According to BLYP, C1 N3 V4 (Cmmm, No. 65) (cell parameters taken from Nb$_{4}$CN$_{3}$) has a N(E) within ~0.2 eV of E$_{F}$ of 0.981 states/eV per atom.
At the MS2 level, fluorite-type magnesium dihydride shows a N(E) within ~0.2 eV of E$_{F}$ of 0.055 states/eV per atom and an energy relative to the rutile phase of 114.0 meV per atom.